First-principles data

[HSE06 on r²SCAN+rVV10 geometries] a free-standing (011) film of 8 cation layers cut from polar orthorhombic (Pca21) ZrO2, polar axis c, at -1.5% biaxial strain, bare (remark: not checked against measurements; it may have no barrier to the lower form; only metastable): difference in vacuum energy level, positively poled face minus negatively poled face = -1.95 eV